DFT results

formula & space group & theory & remark & mixing enthalpy with respect to Pm Mg$_2$Cd$_2$SeTe$_3$ and Pm Mg$_2$Hg$_2$SeTe$_3$ [meV/atom] \\
\hline
Mg2CdHgSeTe3 & Pm & WC & doubtful: it includes the strain energy of another functional's geometry & 0.351 \\